Computed values

Calculations on the reaction H2O(g) → OH* + H* (dissociative adsorption) at the two atoms of one dimer (bare Ge and bare Ge) on clean Si(001)-(2×1) (surface supercell of 2.36 nm²) with transition-state theory on HSE06-D3(BJ)//r2SCAN+rVV10 (remark: r2SCAN+rVV10 missed its lab check on barriers; the adsorbed state is at another site) yield a lg(k/s⁻¹), adsorbed state → TS, at 400 °C of 4.5, a lg(k/s⁻¹), adsorbed state → TS, at 600 °C of 6.4, a lg(k/s⁻¹), adsorbed state → TS, at 800 °C of 7.5 and a lg(k/s⁻¹), adsorbed state → TS, at 1000 °C of 8.4.
Calculations on the etch step (*Si)GeH(OH)2 → *Si(OH) + GeH(OH)(g) (GeH(OH) leaving) on Si(111) surface with each topmost Si atom bonded to one H atom (in-plane cell area of 1.15 nm²) with transition-state theory on RPBE//r2SCAN+rVV10 (remark: r2SCAN+rVV10 missed its lab check on barriers) yield a log10 rate constant for passage through the transition state (s⁻¹, T = 25 °C) of -6.5, a log10 rate constant for passage through the transition state (s⁻¹, T = 250 °C) of 1.7 and a log10 rate constant for passage through the transition state (s⁻¹, T = 600 °C) of 6.0.
With transition-state theory on RPBE//r2SCAN+rVV10, we obtain for the reaction HfCl4 → HfCl3* + Cl* (dissociative adsorption) on clean tungsten (110) surface (surface supercell of 1.13 nm²) (remark: r2SCAN+rVV10 missed its lab check on barriers; a lower path may exist) a lg(k/s⁻¹), adsorbed state → TS, at 100 °C of 7.2, a lg(k/s⁻¹), adsorbed state → TS, at 200 °C of 8.3, a lg(k/s⁻¹), adsorbed state → TS, at 300 °C of 9.0 and a lg(k/s⁻¹), adsorbed state → TS, at 400 °C of 9.5.
Calculations on the reaction SiH3CH3(g) → SiH2CH3* + H* (dissociative adsorption) at the two atoms of one dimer (bare Si and bare Si) on clean Si(001)-2×1, with one C atom in the nearest like top site that isn't bonded to the site (2.36 nm² cell) with transition-state theory on HSE06-D3(BJ)//r2SCAN+rVV10 (remark: r2SCAN+rVV10 missed its lab check on barriers) yield a lg(k/s⁻¹), adsorbed state → TS, at 800 °C of 11.0 and a lg(k/s⁻¹), adsorbed state → TS, at 1000 °C of 11.2.
Calculations on the reaction AsH2C(CH3)3(g) → AsHC(CH3)3* + H* (dissociative adsorption; AsHC(CH3)3 goes to the Al atom and H to the As atom) at two bonded surface atoms (bare Al and bare As) on clean AlAs (110) facet (surface supercell of 1.36 nm²) with transition-state theory on r2SCAN+rVV10 (remark: this method missed its lab check on barriers) yield a lg(k/s⁻¹), adsorbed state → TS, at 400 °C of 4.4, a lg(k/s⁻¹), adsorbed state → TS, at 550 °C of 6.0 and a lg(k/s⁻¹), adsorbed state → TS, at 700 °C of 7.1.
Calculations on the reaction P (second layer) + Si (top layer) → P (top layer) + Si (second layer) (direct exchange between the top two layers; the two bonded atoms swap places directly, with no adatom or vacancy to help) on clean Si(001)-(2×1) under +3.0% biaxial strain (surface supercell of 2.51 nm²) with transition-state theory on HSE06-D3(BJ)//r2SCAN+rVV10 (remark: not checked against measurements; a bare dimer is flat rather than buckled in some state; its electronic state is in doubt; on this stretched face a flat dimer may be lower) yield a log10 of the rate coefficient for crossing the barrier, in s⁻¹, at 400 °C of 2.8, a log10 of the rate coefficient for crossing the barrier, in s⁻¹, at 600 °C of 5.1, a log10 of the rate coefficient for crossing the barrier, in s⁻¹, at 800 °C of 6.5 and a log10 of the rate coefficient for crossing the barrier, in s⁻¹, at 1000 °C of 7.5.
With transition-state theory on RPBE//r2SCAN+rVV10, we obtain for the reaction CH3* + H* → CH4(g) (recombinative desorption) at an adatom and the nearest rest atom (N-CH3 and Ga-H) on otherwise H-terminated GaN(0001)-(2×2) with N adatoms (surface supercell of 1.05 nm²) (remark: r2SCAN+rVV10 missed its lab check on barriers; a spin crossing wasn't calculated; its electronic state is in doubt) a log10 of the rate coefficient for crossing the barrier, in s⁻¹, at 700 °C of -2.5, a log10 of the rate coefficient for crossing the barrier, in s⁻¹, at 900 °C of 0.7 and a log10 of the rate coefficient for crossing the barrier, in s⁻¹, at 1100 °C of 3.0.
Calculations on the reaction GaH(g) + H* → GaH2* (insertion in a surface bond) at a surface In atom on H-covered InN(0001) surface (H adatoms at 0.75 per surface atom, 1.30 nm² cell) with transition-state theory on r2SCAN+rVV10 (remark: not checked against measurements) yield a lg(k/s⁻¹), adsorbed state → TS, at 400 °C of 5.5, a lg(k/s⁻¹), adsorbed state → TS, at 550 °C of 6.8 and a lg(k/s⁻¹), adsorbed state → TS, at 700 °C of 7.7.
Calculations on the etch step *NbOF + *F → NbOF2(g) (the Nb is an adatom, and takes F from the terrace) on Nb(110) at a terrace loading of 3.3 F/nm² (cell area 1.23 nm²) with transition-state theory on r2SCAN+rVV10 (remark: not checked against measurements; a higher saddle may lie on the way; its electronic state is in doubt; the products lie above the transition state) yield a log10 of the rate coefficient for barrier crossing in s⁻¹ at 25 °C of 2.5, a log10 of the rate coefficient for barrier crossing in s⁻¹ at 250 °C of 7.1 and a log10 of the rate coefficient for barrier crossing in s⁻¹ at 600 °C of 9.6.
With transition-state theory on HSE06-D3(BJ)//r2SCAN+rVV10, we obtain for the etch step (*O)2SiF2 + HF(g) + HF(g) → (*O)SiF3 + *OH + HF(g) (HF breaking the Si-O back bond, with a second HF as the proton's relay) on amorphous SiO₂ slab with an areal density of 4.1 OH per nm² (initial Si site coordination: 2 F at 1.58/1.58 Å + 2 O at 1.59/1.61 Å, A_cell = 1.45 nm²) (remark: r2SCAN+rVV10 missed its lab check on barriers; one patch of a glass that a learned potential made; one site of one small amorphous model; the reference surface relaxed to a lower form; the surface is metastable, as it has a lower form) a log10 of the rate coefficient in s⁻¹ for crossing the activation barrier from the adsorbed state, 25 °C of -3.3, a log10 of the rate coefficient in s⁻¹ for crossing the activation barrier from the adsorbed state, 250 °C of 2.8 and a log10 of the rate coefficient in s⁻¹ for crossing the activation barrier from the adsorbed state, 600 °C of 6.1.
Calculations on the reaction MoO2Cl* → MoO2* + Cl* (further dissociation; following MoO2Cl2 → MoO2Cl* + Cl*; the grafted Mo is bonded to three Ru of the surface) on clean ruthenium (0001) surface (surface supercell of 1.01 nm²) with transition-state theory on rev-vdW-DF2//r2SCAN+rVV10 (remark: not checked against measurements; a higher saddle may lie on the way) yield a log10 of the rate coefficient for crossing the barrier, in s⁻¹, at 100 °C of 4.9, a log10 of the rate coefficient for crossing the barrier, in s⁻¹, at 200 °C of 6.4, a log10 of the rate coefficient for crossing the barrier, in s⁻¹, at 300 °C of 7.3 and a log10 of the rate coefficient for crossing the barrier, in s⁻¹, at 400 °C of 8.0.
With transition-state theory on ωB97M-V//r2SCAN+rVV10, we obtain for the reaction HfCl4 → HfCl3* + Cl* (dissociative adsorption) on bare monoclinic ZrO2(-111) (1.33 nm² cell) (remark: r2SCAN+rVV10 missed its lab check on barriers; a lower path may exist) a lg(k/s⁻¹), adsorbed state → TS, at 100 °C of 0.5, a lg(k/s⁻¹), adsorbed state → TS, at 200 °C of 3.1, a lg(k/s⁻¹), adsorbed state → TS, at 300 °C of 4.7 and a lg(k/s⁻¹), adsorbed state → TS, at 400 °C of 5.8.
Calculations on the reaction H* + H* → H2(g) (recombinative desorption) at an adatom and the nearest rest atom (N-H and Al-H) on H-covered AlN(0001)-2×2 with N adatoms (simulation cell of area 1.00 nm²) with transition-state theory on RPBE//r2SCAN+rVV10 (remark: r2SCAN+rVV10 missed its lab check on barriers) yield a log_10 of the elementary rate constant k in s⁻¹ for passage over the barrier at T = 1100 °C of 3.4, a log_10 of the elementary rate constant k in s⁻¹ for passage over the barrier at T = 1350 °C of 4.9 and a log_10 of the elementary rate constant k in s⁻¹ for passage over the barrier at T = 1600 °C of 6.1.
Calculations on the reaction SiH2CH3* → SiH* + CH4(g) (elimination from an adsorbed fragment; the group's CH3 leaves with one of its own H atoms) at two bonded surface atoms (Ge-SiH2CH3 and Ge-H) on otherwise H-covered Ge(110) (1.36 nm² cell) with transition-state theory on HSE06-D3(BJ)//r2SCAN+rVV10 (remark: not checked against measurements) yield a log10(k/s⁻¹) from the start of the reaction path at 300 °C of -11.0, a log10(k/s⁻¹) from the start of the reaction path at 400 °C of -7.3 and a log10(k/s⁻¹) from the start of the reaction path at 500 °C of -4.6.
With transition-state theory on r2SCAN+rVV10, we obtain for the reaction H* + H* → H2(g) (recombinative desorption) at the two atoms of one dimer (Ga-H and P-H) on otherwise clean GaP(001)-2×4 with mixed dimers (2.36 nm² cell) (remark: this method missed its lab check on barriers; a higher saddle may lie on the way; the surface rearranged as it relaxed) a log10 of the rate coefficient for crossing the barrier, in s⁻¹, at 400 °C of 3.4, a log10 of the rate coefficient for crossing the barrier, in s⁻¹, at 550 °C of 5.2 and a log10 of the rate coefficient for crossing the barrier, in s⁻¹, at 700 °C of 6.4.
With transition-state theory on ωB97M-V//r2SCAN+rVV10, we obtain for the reaction Hf-N-H* + AlCl3 → Hf-N-AlCl2* + HCl (next cycle's ligand exchange; following N-H* + HfCl4 → N-HfCl3* + HCl and then N-HfCl3* + NH3 → N-HfCl2(NH2)* + HCl and then N-HfCl2(NH2)* + NH3 → N-HfCl(NH2)2* + HCl and then N-HfCl(NH2)2* + NH3 → N-Hf(NH2)3* + HCl; the grafted Hf is bonded to one N and two NH2 of the surface) on (0001) surface of β-Si₃N₄ covered by 6.0 NH₂ and 6.0 NH per nm² (surface supercell of 1.50 nm²) (remark: r2SCAN+rVV10 missed its lab check on barriers; the products lie above the transition state; the saddle may be that of another motion) a lg(k/s⁻¹), adsorbed state → TS, at 100 °C of -3.0, a lg(k/s⁻¹), adsorbed state → TS, at 200 °C of 0.5, a lg(k/s⁻¹), adsorbed state → TS, at 300 °C of 2.8 and a lg(k/s⁻¹), adsorbed state → TS, at 400 °C of 4.3.